First-principles data

an adatom of F on free-standing monolayer WS2 (2H) under 4% biaxial tension / HSE06 (remark: not checked against measurements) / zero-charge defect formation energy, F₂ gas reservoir -0.24 eV
substitutional Fe on the Mo site next to Se vacancy in freestanding 2H-MoSe₂ monolayer / r²SCAN+rVV10 (remark: not checked against measurements) / formation energy when neutral (from bcc Fe, bcc Mo and solid Se) 4.68 eV
Sb on B's site beside an adatom of H in free-standing monolayer h-BN / r²SCAN+rVV10 (remark: depends on the cell's size; a lower bound, as the guest's own compounds aren't counted; not checked against measurements) / formation energy when neutral (B-rich, with Sb from solid Sb and H from H2 gas) 5.06 eV / formation energy when neutral (N-rich, with Sb from solid Sb and H from H2 gas) 2.37 eV
B adsorbed on free-standing single-layer 2H-MoTe₂ / rev-vdW-DF2 (remark: the same atoms are lower as another defect; not checked against measurements) / neutral formation energy referenced to α-B 3.43 eV